DFT results

formula & space group & method & result \\
\hline
MnRaS$_{2}$ & Cmcm, orthorhombic & DFT-HSE06 & calculated least direct gap 2.97 eV; calculated band gap with spin-orbit coupling 2.98 eV \\
Sn$_{2}$PuSb & P4/mmm, tetragonal & r2SCAN+rVV10 & states at Fermi level with spin-orbit coupling 0.88 per eV per atom \\